First-principles data

Calculations on vacancy-mediated migration of Cu in Ru₂Al₃ (I4/mmm) (on Al's site, paired with a vacancy of Al) with PBEsol on r2SCAN geometries (remark: not checked against measurements) yield a binding energy of the solute–vacancy pair (positive values mean binding) of 0.00 eV.